DFT results

SevenNet-0 (machine-learned potential) predicts that Cr2Au2O7 in C2/m, #12 (remark: doubtful: it relaxed to a cell whose proportions differ from the given one's by over 8%) has a lowest zone-center optical phonon frequency (negative if imaginary) of -46.02 1/cm.
PBEsol predicts that Mg2Ni in I4/mcm has a lowest zone-center optical phonon frequency (negative if imaginary) of -53.40 1/cm.
MACE-MPA-0 (machine-learned potential) gives Zr3MoCN3 in P4/mmm a lowest zone-center optical phonon frequency (negative if imaginary) of 89.23 1/cm.
PET-OMAD-S (machine-learned potential) gives Ba3SSe2 in Immm a lowest zone-center optical phonon frequency (negative if imaginary) of 65.67 1/cm.